In3GaAs4 [P3m1], (11-20) slab, 6.3 Å film | PBEsol | electron affinity: 4.34 eV
Sn5As4P [I4/mmm], (100) slab, 4.0 Å film | HSE06 (remark: doubtful) | electronic DOS in a window of about ±0.2 eV centered on the Fermi energy: 0.325 states/eV per atom
Sb6Se2Te7 [P1], Sn_Sb (site 6 of 6), 1 in 12 | HSE06+D3(BJ) | substitution energy E_sub: -0.26 eV
ScAlTe3 [R-3] | r2SCAN | ρ: 5.269 g/cm³ | average distance from each atom to its closest neighbor: 2.843 Å | cell parameter a: 7.122 Å | c: 19.57 Å | mean bond length at the Sc site for 6-fold coordination: 2.930 Å | mean bond length at the Al site for 6-fold coordination: 2.828 Å